{"formula": "K1 Li1 Te2 Zn1", "sg": "I-4m2, no. 119", "case": "(100) surface, 17.3 Å film", "xc": "HSE06", "calculated energy band gap [eV]": 2.13}
{"formula": "Al1 Mo1 Ni1 Ta1", "sg": "F-43m, no. 216", "case": "(110) surface, 10.8 Å film", "xc": "vdW-DF3-opt2", "calculated energy band gap [eV]": 0.00}